We ran LDA on a (11-20)-oriented surface of BaCaIrGa intermetallic (R3m, No. 160) (6.5 Å film) and found that its workfunction is 2.11 eV.
When the (100) surface of Zr3SiO (Cmcm) (7.0 Å film) is calculated with optPBE-vdW, the workfunction is 3.43 eV.
When a (010)-oriented surface of MnFe3Co2 intermetallic (Cmmm, No. 65) (11.9 Å film) is calculated with PBEsol, the workfunction is 4.95 eV.
We ran r²SCAN on a (100)-oriented surface of Pd3Ni7 intermetallic (C2/m, No. 12) (19.1 Å film) and found that its workfunction is 4.32 eV.
When a (010)-oriented surface of Rh2AgZn3 intermetallic (Cmmm, No. 65) (12.7 Å film) is calculated with rev-vdW-DF2, the workfunction is 5.01 eV.
We ran HSE06+D3(BJ) on a 2D sheet of hafnium titanium vanadium selenide HfTi2VSe8 (P2/m, No. 10) (1 layer) (remark: doubtful) and found that its workfunction is 5.79 eV.
When a (11-20)-oriented surface of LaAg2Zn intermetallic (R-3m, No. 166) (11.4 Å film) is calculated with r²SCAN, the workfunction is 3.61 eV.
We ran LDA on a (10-10)-oriented surface of cobalt aluminum silicide Co2AlSi2 (P-3m1, No. 164) (6.7 Å film) and found that its workfunction is 4.86 eV.
When a (010)-cut slab of TaW2Mo intermetallic (about 11 Å thick (on the ordered crystal's own axes)) is calculated with MS-PBEl, the workfunction is 4.63 eV.
When a 2D sheet of tantalum molybdenum sulfide TaMoS4 (Pmma, No. 51) (3 layers) is calculated with LDA, the workfunction is 6.31 eV.
When the (100) surface of HfCuGe2 (P4/nmm) (7.5 Å film) is calculated with vdW-DF-cx, the workfunction is 4.31 eV.
When a (010)-oriented surface of VPd5 intermetallic (Cmmm, No. 65) (17.1 Å film) is calculated with r²SCAN, the workfunction is 4.75 eV.